SrNiRuP2 (I-4m2) by r2SCAN (remark: metallic, and in good metals electrons carry most of the heat) → Pugh's ratio B/G 2.22, longitudinal sound velocity 4.91 km/s, transverse elastic wave velocity v_t 2.60 km/s, average sound speed v_avg 2.91 km/s, T_D 332 K, κ_ph,min 0.83 W m-1 K-1
SrCaIrGa (R3m) by r²SCAN+rVV10 → R(450 nm) 52 %, R(550 nm) 49 %, R(633 nm) 39 %, R(650 nm) 41 %